Simulation summary

- the gas-phase oxidative addition Ru(C6H6) + CH3OH → RuH(C6H6)(CH3O): CCSD(T)//ωB97X-D3(BJ) (ωB97X-V for some structures) (remark: the same calculation in ωB97M-V missed its lab check on transition metals' reaction enthalpies) enthalpy of reaction at 298 K -173.0 kJ mol⁻¹
- Co_5 on single-layer MoSe2, lowest flat-lying form: r2SCAN+rVV10 (remark: the flat form isn't level) shortest Co-Co internuclear distance in the cluster 2.30 Å, closest contact with a surface Se atom 2.32 Å, net Bader charge of the cluster 0.85 e, sum of the Hirshfeld spin moments of the cluster atoms 10.5 Bohr magnetons, cluster–support adhesion energy, E_adh (gas-phase cluster fixed in the adsorbed geometry as reference, positive for binding) 3.41 eV
- reaction Co(cyclo[CCHCHCHCH])* → Co* + cyclo[CCHCHCHCH]* on Co/Si-terminated CoSi(100): rev-vdW-DF2 (remark: this method missed its lab check; no saddle was found on the path) E_max(proposed path) − E(adsorbed reactant) 2.02 eV
- hydroxylated wurtzite ZnO(0001), with 5.6 bridging OH per nm², Cl atom (in ClH2Si; bonded to Si) of the adsorbed product of the step O-H* + SiH2Cl2 → O-SiH2Cl* + HCl, coverage 0.92 per nm²: r2SCAN on r2SCAN+rVV10 geometries (remark: the slab has an unscreened polarization field; the product may have lower forms) Q_Bader of Cl (ground state) -0.79 e, QTAIM charge of Cl in the presence of the core hole, including the hole's charge -0.02 e, Bader electrons gained by the adsorbate upon core-hole creation (overestimates the charge transfer) 0.16
- clean ruthenium (0001) surface, reaction PhCOOH → C7H5O2* + H* (by O-H scission; PhCOOH = benzoic acid), 1.01 nm² cell, gas at 10 Pa: transition-state theory on r2SCAN+rVV10 (remark: this method missed its lab check on sticking probabilities) activation energy for reaction out of the adsorbed state from the Arrhenius equation at 250 °C 0.35 eV, log10(ν / s⁻¹) of the reaction out of the adsorbed state at 250 °C 12.9, common logarithm of the forward reaction rate coefficient (per second, from the adsorbed state) at 250 °C 9.5, log kb (base 10, backward reaction, s⁻¹) at 250 °C 1.6, log10 γ (γ = reaction probability per collision) at 250 °C 0.0
- baddeleyite-type HfO2, C(O), on the O site with 3 Hf neighbours at a mean 2.08 Å, net spin 1 μB at charge +5 and 0 μB at charge +4: r2SCAN (remark: it has rearranged away from the named sites; one charge is never the lowest (negative U); one vibration describes it poorly; from an extrapolated curve; such values missed their lab check) HR factor, q = +5, starting at the q = +4 geometry 73
- reduced-density amorphous InGaZnO4 (ρ = 4.75 g cm⁻³), O atom (neighbours Zn at 1.96 Å (which has 3 O), In at 2.09 Å (5 O), In at 2.12 Å (5 O); 3.19 Å from the defect) at interstitial H (charge -1; as H on metal; nearest metals Zn at 1.6 Å, Zn at 1.7 Å, Ga at 3.7 Å, In at 3.8 Å and Zn at 3.9 Å): r2SCAN (remark: such values missed their lab check; a learned potential made the glass; usually not the lowest form at this charge; includes a lasting rearrangement of the glass) oxygen-17 quadrupolar coupling C_Q 4.12 MHz, electric field gradient asymmetry parameter 0.65
- HfCl4 adsorbed on AlN(0001) with OH on 3/4 of the top Al atoms and H2O on the remaining 1/4, coverage 1.00 per nm², reacted: split into HfCl3 (on O) and Cl (unbound), 1 Hf-Cl bond opened: HSE06-D3//r2SCAN+rVV10 (remark: not checked against measurements; the slab has an unscreened polarization field; the surface is metastable, as it has a lower form; other products may be lower) E_ads for reactive adsorption from the gas phase (negative if exothermic) -2.68 eV
- bare Mo(110), reaction BuSH → SBu* + H* (by S-H scission; BuSH = butanethiol), 1.12 nm² cell: r2SCAN+rVV10 Bader partial charge on the reacting Mo atom in the transition-state structure 0.01 e, Bader partial charge on the reacting S atom in the transition-state structure -0.35 e, Bader partial charge on the reacting H atom in the transition-state structure -0.05 e
- AlN (wurtzite), Ca content 25% and Ta content 12.5% of cation sites, stress-free, one quasi-random Al30Ca12Ta6N48 cell: r2SCAN static dielectric constant in the c-plane, strain-clamped 11.04, static k value along c at fixed strain 13.44
- gas-phase dissociation RhCp(py) → Rh(py) + Cp, py: pyridine: PBE0-D3(BJ)//ωB97X-D3(BJ) (remark: not checked against measurements) bond dissociation energy D_0 3.73 eV
- Si-O bond breaking by HF2⁻(aq) in SiO2 modeled as a Si(OH)F2-OSiH3 cluster, 3 further explicit waters, etchant at 1 mol/L, associative path: ωB97M-V/C-PCM//B3LYP-D4 (remark: this method missed its lab check) Gibbs energy of activation at 25 °C taken as the largest increase from the reactants or any preceding minimum 34.3 kJ mol⁻¹, log10(k_Eyring/s⁻¹) per bond at 25 °C with 1 mol/L etchant 6.8